First-principles data

compound & symmetry & system & theory & remark & total magnetic moment per atom [μB/atom] \\
\hline
ZrVI$_6$ & P-31m & at p = 2 GPa & r2SCAN+D3(BJ) & not the ground state & 0.38 \\
AgScMnCl$_6$ & P312 & constrained to the KScMnCl$_6$ lattice & DFT (PBEsol) & - & 0.56 \\
Ba$_3$Ti$_2$S$_6$ & I4/mmm & - & hybrid DFT (HSE06) & - & 0.17 \\
Ba$_2$CrNbS$_5$O & I4mm & - & DFT (PBEsol) & not the ground state & 0.29 \\
Cu2InMnSe4 & I-42m & - & DFT (r2SCAN) & - & 0.50 \\
TiReSeTe$_3$ & P3m1 & - & rVV10 & doubtful & 0.03 \\
CaRuNiO6 & P312 & - & PBEsol+SOC & - & 0.22 \\
Cu$_2$MnZrTe$_4$ & Fmm2 & - & PBEsol+SOC & - & 0.00 \\